Compound & Method & Calculated band gap E$_{g}$ of the first layer [eV] & Calculated band gap E$_{g}$ of the second layer [eV] \\
\hline
LaScO$_{3}$/La$_{0.5}$Y$_{0.5}$Al$_{0.5}$Lu$_{0.5}$O$_{3}$, (001) orientation, at the in-plane lattice constant of La$_{0.5}$Y$_{0.5}$Al$_{0.5}$Lu$_{0.5}$O$_{3}$ & a dielectric-dependent hybrid + spin-orbit coupling & 6.212 & 6.873 \\